{"formula": "Pb₂Si₃C₃Sn₂", "sg": "R3m", "case": "at 4 GPa", "xc": "DFT (LDA)", "lattice constant a [Å]": 3.185, "lattice constant c [Å]": 57.53, "density [g/cm³]": 7.612, "mean distance to the nearest neighbour [Å]": 2.220, "shortest distance from C to its first shell of neighbours [Å]": 1.822, "longest distance from C to its first shell of neighbours [Å]": 2.047}
{"formula": "RuCoPtAg", "sg": "Pmmm", "xc": "DFT (PBEsol)", "lattice constant a [Å]": 3.732, "lattice constant b [Å]": 3.835, "lattice constant c [Å]": 3.924, "density [g/cm³]": 13.69, "mean distance to the nearest neighbour [Å]": 2.676, "shortest distance from Ru to its first shell of neighbours [Å]": 2.676}
{"formula": "InAl₄P₅", "sg": "R3m", "case": "-1% strain applied along the [0001] axis", "xc": "DFT (PBE)", "lattice constant a [Å]": 3.962, "lattice constant c [Å]": 48.02, "density [g/cm³]": 2.881, "mean distance to the nearest neighbour [Å]": 2.385, "shortest distance from Al to its first shell of neighbours [Å]": 2.354, "longest distance from Al to its first shell of neighbours [Å]": 2.407}
{"formula": "CSi7", "sg": "Amm2", "case": "+1% uniaxial strain along [010]", "xc": "DFT (PBEsol)", "lattice constant a [Å]": 3.629, "lattice constant b [Å]": 7.439, "lattice constant c [Å]": 10.33, "density [g/cm³]": 2.485, "mean distance to the nearest neighbour [Å]": 2.145, "shortest distance from C to its first shell of neighbours [Å]": 1.995}
{"formula": "Si₃As₄", "sg": "P31c", "case": "(0001) plane strained biaxially by -1.2%", "xc": "DFT (PBEsol)", "lattice constant a [Å]": 9.920, "lattice constant c [Å]": 7.329, "density [g/cm³]": 4.083, "mean distance to the nearest neighbour [Å]": 2.364, "shortest distance from As to its first shell of neighbours [Å]": 2.352, "longest distance from As to its first shell of neighbours [Å]": 2.427}
{"formula": "NbRuCo₂", "sg": "Pmm2", "case": "-0.5% strain applied along the [100] axis", "xc": "DFT (PBEsol)", "lattice constant a [Å]": 3.666, "lattice constant b [Å]": 3.692, "lattice constant c [Å]": 11.05, "density [g/cm³]": 10.39, "mean distance to the nearest neighbour [Å]": 2.574, "shortest distance from Nb to its first shell of neighbours [Å]": 2.528}
{"formula": "GeSi₅N₈", "sg": "Pm", "case": "+1% strain applied along the [010] axis", "xc": "DFT (r2SCAN)", "lattice constant a [Å]": 7.645, "lattice constant b [Å]": 2.964, "lattice constant c [Å]": 7.670, "density [g/cm³]": 3.579, "mean distance to the nearest neighbour [Å]": 1.738, "shortest distance from N to its first shell of neighbours [Å]": 1.713}
{"formula": "KLiCoO2", "sg": "C2/m", "xc": "PBE+U", "lattice constant a [Å]": 10.91, "lattice constant b [Å]": 3.375, "lattice constant c [Å]": 8.315, "β of the conventional cell [°]": 120.3}